Computed values

We ran r2SCAN ΔSCF on r2SCAN+rVV10 geometries on a surface O atom (bonded to 4 Zn; 1.6 Å below the adsorbate-free surface's top heavy atom) beside reacted HCl (split into Cl (on Zn) and H (on O)) on ZnO(10-10) (wurtzite), fluorinated, 11.9 F per square nanometre (surface concentration Γ = 0.75 nm⁻²) (remark: its lab check passed, but had no case like this; the surface is metastable, as it has a lower form; other products may be lower) and found that its O 1s core-level binding energy (CLBE, from the surface's pre-adsorption vacuum level, aligned to one measured peak) is 537.38 eV, its O 1s core-level shift with respect to the substrate line is 0.21 eV, its initial-state part of BE(O 1s) − BE(substrate O 1s) is -0.03 eV and its O 1s core-level shift from the substrate line (final-state part only) is 0.24 eV.
When an O atom (bonded to H and O; accepting an H bond from O, donating an H bond to O) of intact adsorbed H2O2 on hydroxylated monoclinic HfO2(001), with 7.6 bridging OH per nm² (coverage 0.95 per nm²) is calculated with HSE06 ΔSCF on r2SCAN+rVV10 geometries (remark: its lab check passed, but had no case like this; less sure, as electrons probably drifted into a level that the hole pulls down), the O 1s core-level binding energy (CLBE, from the surface's pre-adsorption vacuum level, aligned to one measured peak) is 538.75 eV and the O 1s core-level shift with respect to the substrate line is 3.44 eV.
We ran r2SCAN ΔSCF on r2SCAN+rVV10 geometries on a surface O atom (bonded to Si, and to Al of the adsorbate; accepting an H bond from O; 0.2 Å below the adsorbate-free surface's top heavy atom) beside the adsorbed product of the step O-H* + AlMe3 → O-AlMe2* + CH4 on α-quartz SiO2(0001) with 9.7 geminal silanols per nm² (coverage 0.70 per nm²) (remark: its lab check passed, but had no case like this; the product may have lower forms) and found that its O 1s core-level binding energy (CLBE, from the surface's pre-adsorption vacuum level, aligned to one measured peak) is 536.75 eV, its O 1s core-level shift with respect to the substrate line is -1.25 eV, its initial-state part of BE(O 1s) − BE(substrate O 1s) is -1.11 eV and its O 1s core-level shift from the substrate line (final-state part only) is -0.14 eV.
When an O atom (bonded to C, and to Al of the surface) of intact adsorbed acetylacetone (enol) on hydroxylated α-Al2O3(0001), with 5.1 terminal OH and 5.1 bridging OH per nm² (coverage 0.73 per nm²) is calculated with HSE06 ΔSCF on r2SCAN+rVV10 geometries (remark: a bond of the surface opens), the O 1s core-level binding energy (CLBE, from the surface's pre-adsorption vacuum level, aligned to one measured peak) is 538.48 eV and the O 1s core-level shift with respect to the substrate line is 1.99 eV.
When a surface O atom (bonded to 2 Zr, and to Al of the adsorbate; 0.1 Å below the adsorbate-free surface's top heavy atom) beside the adsorbed product of the step O-H* + AlEt3 → O-AlEt2* + C2H6 on hydroxylated monoclinic ZrO2(001) surface (7.5 bridging OH/nm²) (surface concentration Γ = 0.93 nm⁻²) is calculated with HSE06 ΔSCF on r2SCAN+rVV10 geometries (remark: its lab check passed, but had no case like this; the product may have lower forms), the O 1s core-level binding energy (CLBE, from the surface's pre-adsorption vacuum level, aligned to one measured peak) is 534.72 eV and the O 1s core-level shift with respect to the substrate line is -0.33 eV.
We ran PBEsol ΔSCF on r2SCAN+rVV10 geometries on a surface O atom (bonded to 4 La; 1.0 Å below the adsorbate-free surface's top heavy atom) beside reacted acetylacetone (enol) (split into C5H7O2 (on La) and H (on O)) on bare hexagonal La2O3(0001) (coverage 0.83 per nm²) (remark: its lab check passed, but had no case like this; other products may be lower; a little less sure, as it converged slowly) and found that its O 1s core-level binding energy (CLBE, from the surface's pre-adsorption vacuum level, aligned to one measured peak) is 533.29 eV.
When an O atom (bonded to H and Si, and to Rh of the surface) of intact adsorbed SiMe3(OH) on Rh(111) (clean surface) (surface concentration Γ = 1.01 nm⁻²) is calculated with PBEsol ΔSCF on r2SCAN+rVV10 geometries (remark: its lab check passed, but had no case like this), the E_B(O 1s) (E_F = 0, calibrated to one experimental line) is 532.22 eV.
We ran r2SCAN ΔSCF on r2SCAN+rVV10 geometries on a surface O atom (bonded to 2 In, and to N of the adsorbate; 0.1 Å below the adsorbate-free surface's top heavy atom) beside reacted NF3 (split into NO (with O from the slab, on O) and 3 × F (on In)) on clean bixbyite In2O3(111) surface (surface concentration Γ = 0.56 nm⁻²) (remark: its lab check passed, but had no case like this; other products may be lower; less sure, as electrons probably drifted into a level that the hole pulls down) and found that its O 1s core-level binding energy (CLBE, from the surface's pre-adsorption vacuum level, aligned to one measured peak) is 537.30 eV, its O 1s core-level shift with respect to the substrate line is 2.37 eV and its O 1s core-level shift from the substrate line (final-state part only) is 0.42 eV.
We ran r2SCAN ΔSCF on r2SCAN+rVV10 geometries on a surface O atom (bonded to 2 Ga, and to Si of the adsorbate; 0.1 Å above the adsorbate-free surface's top heavy atom) beside reacted SiCl4 (split into Cl2Si (on O) and 2 × Cl (on Ga)) on pristine (010) facet of β-phase Ga2O3 (surface concentration Γ = 0.73 nm⁻²) (remark: its lab check passed, but had no case like this; the surface is metastable, as it has a lower form; other products may be lower) and found that its O 1s core-level binding energy (CLBE, from the surface's pre-adsorption vacuum level, aligned to one measured peak) is 537.96 eV, its O 1s core-level shift with respect to the substrate line is 1.62 eV, its initial-state part of BE(O 1s) − BE(substrate O 1s) is 1.42 eV and its O 1s core-level shift from the substrate line (final-state part only) is 0.20 eV.
When an O atom (bonded to 2 Zr at 1.96 to 2.11 Å with an angle of 120°; 1.4 Å from the defect's centre; 4.3 Å into the amorphous ZrO2 from the electrode's outer plane) at an O vacancy (4.1 Å into the amorphous ZrO2 from the electrode's outer plane) in a stack of TiN(001)/a-ZrO2/TiN(001) stack with 5.2 extra O atoms per nm² is calculated with LAK ΔSCF on r2SCAN geometries (remark: atoms' shifts narrowly missed their lab check; one small model of the interface; includes a wider rearrangement of the stack; atoms move off their sites; a lower structure may be missing; the oxide's binding energies are probably too high), the O 1s core-electron binding energy (CEBE) from the Fermi level, with one-line calibration to experiment is 530.27 eV.
We ran r2SCAN ΔSCF on r2SCAN+rVV10 geometries on a surface O atom (bonded to Al, and to Ti of the adsorbate; level with the adsorbate-free surface's top heavy atom) beside the adsorbed product of the step O-H* + Ti(NMe2)4 → O-Ti(NMe2)3* + HNMe2 on (10-10)-oriented AlN whose outermost Al atoms each carry one OH and whose outermost N atoms each carry one H (surface concentration Γ = 1.08 nm⁻²) (remark: its lab check passed, but had no case like this; the surface is metastable, as it has a lower form; the product may have lower forms) and found that its O 1s core-level binding energy (CLBE, from the surface's pre-adsorption vacuum level, aligned to one measured peak) is 534.98 eV.
When a surface O atom (bonded to Zn and Ga, and to Si of the adsorbate; 0.5 Å below the adsorbate-free surface's top heavy atom) beside intact adsorbed SiH2(NEt2)2 on amorphous InGaZnO4 with 6.9 OH per nm² (coverage 0.43 per nm²) is calculated with HSE06 ΔSCF on r2SCAN+rVV10 geometries (remark: its lab check passed, but had no case like this; one small patch, and a learned potential made the glass; the surface is metastable, as it has a lower form; at best metastable, as a reacted form is lower; a bond of the surface opens), the O 1s core-level binding energy (CLBE, from the surface's pre-adsorption vacuum level, aligned to one measured peak) is 535.38 eV and the O 1s core-level shift with respect to the substrate line is 0.85 eV.
When an O atom (in CH4GaO; bonded to H and Ga; accepting an H bond from O, donating an H bond to O) of the adsorbed product of the step O-GaMe2* + H2O → O-GaMe(OH)* + CH4 (earlier: GaMe3 binds at O-H and loses Me as CH4) on hydroxylated rutile SnO2(110), with 4.7 terminal OH and 4.7 bridging OH per nm² (coverage 0.78 per nm²) is calculated with r2SCAN ΔSCF on r2SCAN+rVV10 geometries (remark: its lab check passed, but had no case like this; the product may have lower forms), the O 1s core-level binding energy (CLBE, from the surface's pre-adsorption vacuum level, aligned to one measured peak) is 536.63 eV, the O 1s core-level shift with respect to the substrate line is 0.63 eV, the initial-state part of BE(O 1s) − BE(substrate O 1s) is -0.58 eV and the O 1s core-level shift from the substrate line (final-state part only) is 1.21 eV.
We ran PBEsol ΔSCF on r2SCAN geometries on an O atom (bonded to 3 Hf at 2.00 to 2.14 Å; 2.7 Å from the defect's centre; 4.3 Å into the monoclinic HfO2(001) from the electrode's outer plane) at Mg on Hf's site (2.9 Å into the monoclinic HfO2(001) from the electrode's outer plane) in a stack of monoclinic HfO2(001) slab confined between the (001) faces of two Ti3AlC electrodes (remark: atoms' shifts narrowly missed their lab check; one small model of the interface; the stack's own moments are left out; the oxide's binding energies are probably too high) and found that its O 1s core-electron binding energy (CEBE) from the Fermi level, with one-line calibration to experiment is 531.38 eV.